First-principles data

With hybrid DFT (HSE06), we obtain for tetragonal ordered Ga0.2Al0.8Sb in No. 119 an elastic-constant Debye temperature TD of 293.6 K. With DFT (r2SCAN), we obtain for tetragonal Ca3GeSe4 in No. 123 an elastic-constant Debye temperature TD of 328.7 K. With HSE12, we obtain for rhombohedral ordered Cs0.25Rb0.75GdO2 in No. 166 an elastic-constant Debye temperature TD of 333.9 K. With DFT (r2SCAN), we obtain for orthorhombic Ca-Pt-Cu-Al compound Ca2PtCuAl4 in No. 38 an elastic-constant Debye temperature TD of 378.4 K. With DFT (r2SCAN), we obtain for monoclinic lanthanum hafnium oxide (La2Hf2O7) in No. 12 an elastic-constant Debye temperature TD of 256.7 K. With MACE-MPA-0 (machine-learned potential), we obtain for tetragonal W-Fe-Co compound W3FeCo4 in No. 139 an elastic-constant Debye temperature TD of 391.1 K. When HfRh (phase not stated) is measured, the Debye temperature is 270 K (calorimetric, annealed 3 h at 1600 °C, low-temperature specific heat). With PET-OMAD-S (machine-learned potential), we obtain for HfRh in Pmma (remark: doubtful: it relaxed to a cell whose proportions differ from the given one's by over 8%) an elastic-constant Debye temperature TD of 185.8 K. Calculations on hexagonal radium oxide (RaO) in No. 194 with PET-MAD-S 1.6 (machine-learned potential) yield an elastic-constant Debye temperature TD of 160.7 K. With DFT-PBEsol, we obtain for cotunnite-type CaH2 in No. 62 an elastic-constant Debye temperature TD of 605.8 K. With HSE03, we obtain for cubic Ru-Co compound Ru7Co in No. 225 (remark: doubtful) an elastic-constant Debye temperature TD of 598.4 K. Calculations on orthorhombic Zr-Ta-Ti-Sn compound ZrTa2Ti3Sn3 in No. 38 (in the Hf2ZrTi3Sn3 lattice) with DFT (r2SCAN) yield an elastic-constant Debye temperature TD of 228.7 K. With DFT (LDA), we obtain for Na3ClBr2 in P-3m1 an elastic-constant Debye temperature TD of 256.1 K. With rev-vdW-DF2, we obtain for Li2N2C2SO in Pm an elastic-constant Debye temperature TD of 347.7 K. Calculations on GaAlNSb in Pmc21 with DFT-PBEsol yield an elastic-constant Debye temperature TD of 327.7 K. With DFT (r2SCAN), we obtain for MgY2HfO6 in R-3 an elastic-constant Debye temperature TD of 483.2 K. Calculations on tetragonal Ta-Pt-Ni compound TaPtNi2 in No. 123 with DFT (r2SCAN) yield an elastic-constant Debye temperature TD of 281.0 K.